Calculated properties

CdFe8Mg3 (space group #160), (11-26) surface plane by r2SCAN -> surface formation energy 1.58 J/m2
ScCo6Ge6 (space group P6/mmm), (10-11) surface by r2SCAN -> surface formation energy 1.56 J/m2
Zn2InSbO6 (space group R3), (10-14) surface by r2SCAN -> surface formation energy 1.41 J/m2
Ga4Ca3O9 (space group #35), (2 2 1) surface plane by r2SCAN -> surface formation energy 1.33 J/m2
HfScN2 (space group #166), (10-14) surface plane by r2SCAN -> surface formation energy 1.55 J/m2
Ca3CdTe4 (space group P-43m), (331) surface by r²SCAN+rVV10 -> surface formation energy 0.50 J/m2
Rb12Au6O (space group R-3), (21-31) surface by r²SCAN+rVV10 -> surface formation energy 0.20 J/m2
CsCl-type HgLi (space group #221), (1 1 0) surface plane by r2SCAN -> surface formation energy 0.57 J/m2
Fe3Ge (space group Pm-3m), (110) surface by r2SCAN -> surface formation energy 2.06 J/m2
TiCuSiAs (space group P4/nmm), (111) surface by r2SCAN -> surface formation energy 1.40 J/m2
U5Y9O28 (space group #2), (1 2 3) surface plane by r2SCAN -> surface formation energy 1.00 J/m2
C15 TaV2 (space group Fd-3m), (110) surface by r2SCAN -> surface formation energy 2.90 J/m2
W8Ta (space group #139), (2 1 1) surface plane by r²SCAN+rVV10 -> surface formation energy 4.18 J/m2
KN5 (potassium pentazolate) (space group #63), (0 0 1) surface plane by r2SCAN -> surface formation energy 0.05 J/m2
Hg2Cd2ZnTe5 (space group I-4m2), (001) surface by r²SCAN+rVV10 -> surface formation energy 0.23 J/m2
RbSH (rubidium hydrosulfide) (space group #11), (1 1 1) surface plane by r2SCAN -> surface formation energy 0.16 J/m2